Computed values

crystal  space group  functional  result
cubic AsTa$_{3}$  Pm-3n  MACE-MPA-0 (machine-learned potential)  lowest Γ-point phonon frequency excluding acoustic modes (imaginary reported as negative) 84.44 cm-1
monoclinic Ag$_{3}$AlIn$_{2}$Te$_{6}$  C2  SevenNet-0 (machine-learned potential)  volume 34 Å³/atom